Calculated properties

Crystal	Case	Functional	Remark	Result
bare CoSi2(111), ending in a Si-Co-Si trilayer	Co atom (bonded to 7 C, and to Si of the surface) of intact adsorbed CoCp(CO)2, coverage 0.91 per nm²	r2SCAN ΔSCF on r2SCAN+rVV10 geometries	not checked against measurements; partly dissociated, with a bond stretched by over 18%; less sure for a transition metal in a compound	core-level Co 2p3/2 binding-energy shift (relative to Co bonded to 7 C in gaseous CoCp(CO)2, after adding the adsorbate-free surface's work function) -1.56 eV; initial-state part of the Co 2p3/2 shift (relative to Co bonded to 7 C in gaseous CoCp(CO)2, after adding the adsorbate-free surface's work function) 1.55 eV; final-state (screening) part of the Co 2p3/2 shift (relative to Co bonded to 7 C in gaseous CoCp(CO)2, after adding the adsorbate-free surface's work function) -3.11 eV
bare (0001)-oriented cobalt surface	surface Co atom (bonded to 9 Co, and to C of the adsorbate; 0.1 Å above the adsorbate-free surface's top heavy atom; one of 2 alike) beside reacted AlEt3 (split into C4H10Al (on Co) and C2H5 (on Co)), coverage 1.19 × 10¹⁴ cm⁻²	PBEsol ΔSCF on r2SCAN+rVV10 geometries	its lab check passed, but had no case like this; other products may be lower; about the mean of a spin-split line	Co 2p3/2 core-level shift with respect to the substrate line -0.13 eV